Calculated properties

1. Ra2YMoO6 (space group Fm-3m): LDA (VWN) density of states within about 0.2 eV of the Fermi level 0.345 states/eV per atom